First-principles data

When W substituting for Ti in MoSi2-type Ti2Pd (I4/mmm) (1 in 18) is calculated with SCAN+rVV10 (remark: doubtful: it includes the strain energy of another functional's geometry), the ΔE_sub is 1.39 eV.
We ran HSE06 on a Nb substitutional on Zr in Zn3Zr (P63/mmc) (1 in 6) (remark: doubtful: it includes the strain energy of another functional's geometry) and found that its ΔE_sub is 0.96 eV.
We ran r²SCAN on a Pt substitutional on Cr (12-fold site) in CrLaOSe2 (C2/m) (1 in 6) (remark: doubtful: it includes the strain energy of another functional's geometry) and found that its ΔE_sub is 3.01 eV.
When a Li substitutional on Au (site 1 of 2) in Ag2Au (P-62m) (1 in 9) is calculated with PBEsol, the ΔE_sub is -0.56 eV.
We ran PBEsol on an Ag substitutional on Cu in CuRhTi6 (Fmmm) (1 in 4) and found that its ΔE_sub is 0.42 eV.
When a Pd substitutional on Pt (next to 1 Au and 11 Pt) in AuPt8 (I4/mmm) (1 in 24) is calculated with r²SCAN+SOC (remark: doubtful: it includes the strain energy of another functional's geometry), the ΔE_sub is -0.15 eV.
We ran HSE06 on a Tl substitutional on Ga in Al3Ga2Sr2Ba (P63/mmc) (1 in 8) (remark: doubtful: it includes the strain energy of another functional's geometry) and found that its ΔE_sub is 0.25 eV.
When a Cl substitutional on Se (next to 3 Cu and 1 Si) in Cu2SiSe3 (Imm2) (1 in 15) is calculated with PBEsol, the ΔE_sub is 0.38 eV.
We ran PBEsol on Sn substituting for Sb in Ni2AuInSb (P3m1) (1 in 6) and found that its ΔE_sub is -0.19 eV.
We ran r²SCAN+SOC on an Al substitutional on Si (site 2 of 2) in TiW2Si2C5 (P3m1) (1 in 8) (remark: doubtful: it includes the strain energy of another functional's geometry) and found that its ΔE_sub is -0.34 eV.
When Pt substituting for V in Mg3V2O8 (Cmce) (1 in 4) is calculated with HSE06, the ΔE_sub is 11.19 eV.
When a C substitutional on N (site 2 of 5) in AlN (aluminum nitride) (R3m) (1 in 35) is calculated with PBEsol, the ΔE_sub is 5.15 eV.